First-principles data

NaHg3 (Pm-3m) / PBEsol+D3(BJ) / mean density of states in a window of roughly ±0.2 eV centred on EF 0.318 states/eV per atom / avg. Fermi velocity vF 11.17 10⁵ m/s
ordered In2S1.5Te1.5 (C2/m, no. 12), +2% biaxial strain in the (100) plane, other dimensions held / DFT-LDA / calculated bandgap 0.00 eV
Al / DFT (PBE) (remark: doubtful) / avg. Fermi velocity vF 14.34 10⁵ m/s
ordered Ge0.5Si0.5O2 (Cmmm, no. 65), +0.8% biaxial strain in the (001) plane / HSE06@PBE / calculated bandgap 4.93 eV
ordered ZnSe0.75Te0.25 (Cm, no. 8) / Stillinger-Weber (force field) / bulk modulus B0 74 GPa
RbBe2BO3F2 (R32, no. 155) / DFT-LDA / effective mass of electrons 0.54 m_e
Hf4CN3 (Cmmm, no. 65) / DFT-LDA / mean density of states in a window of roughly ±0.2 eV centred on EF 0.247 states/eV per atom
Li16Nb2N8O (R-3, no. 148), -1.6% biaxial strain in the (0001) plane / HSE06@PBE / calculated bandgap 4.61 eV
cubic CoGe / DFT (PBEsol) (remark: without LO-TO splitting) / highest-frequency Γ mode without LO–TO splitting 300 1/cm
beta-Si3N4 (P6_3/m, no. 176) / DFT-LDA / calculated bandgap 3.98 eV; vs lab value: Si3N4 (amorphous): band gap 5.0 eV (298 K)
Ca2HfRuO6 (C2/m, no. 12), on the lattice of Sr2HfRuO6 / vdW-DF2 / net magnetization 0.20 μ_B/atom
Mn3Co3Ni2N2 (P-4m2, no. 115) / DFT (PBEsol) (remark: doubtful) / spin polarization near the Fermi level -19.56 %